DFT results

MnSbO4 (Cmmm, #65) was studied in r2SCAN+rVV10, where its highest vibration at Γ, without the longitudinal shift equals 750 cm⁻¹.

NaRh2O3(OH) (P2_1/m, #11) was studied in DFT-r2SCAN, where its highest vibration at Γ, without the longitudinal shift equals 2019 cm⁻¹.

Within DFT-r2SCAN, Rb3VO4 (I-43m) is found to have a highest vibration at Γ, without the longitudinal shift of 809 cm⁻¹.